DFT results

Within r²SCAN, Sc2Zr2C2NHF [R3m] is found to have a mean atomic volume of 11.9 Å³ per atom.
Within r2SCAN+rVV10, Mg5Bi2Te2 [P-4m2] is found to have a mean atomic volume of 31.9 Å³ per atom.